DFT results

According to transition-state theory on HSE06-D3(BJ)//r2SCAN+rVV10 (no better than guessing on published processes), the initial uptake of (benzene)(1,3-cyclohexadiene)ruthenium with no inhibitor on native copper oxide, modeled as Cu2O(100) with 5.6 bridging OH groups per nm², versus amorphous SiO2 with 4.1 OH groups per nm² (precursor at 10 Pa) (remark: r2SCAN+rVV10 missed its lab check on sticking probabilities; first steps on ideal surfaces, not a film's selectivity; one patch of a glass that a learned potential made; the limits are for a further step that takes 1 s or no time; the slab has a lower form; this approach missed its lab check on selectivity; uptake on SiO2 may be too low; uptake on oxidised Cu is rough) has a lower bound on log₁₀(r_Cu,ox/r_SiO2) for oxidized Cu at 150 °C of -9.8, a lower bound on log₁₀(r_Cu,ox/r_SiO2) for oxidized Cu at 250 °C of -7.7, a lower bound on log₁₀(r_Cu,ox/r_SiO2) for oxidized Cu at 350 °C of -6.3, an upper limit of the base-10 logarithm of the uptake rate on oxidised copper relative to SiO2 at 150 °C of -6.6, an upper limit of the base-10 logarithm of the uptake rate on oxidised copper relative to SiO2 at 250 °C of -2.5 and an upper limit of the base-10 logarithm of the uptake rate on oxidised copper relative to SiO2 at 350 °C of 0.3.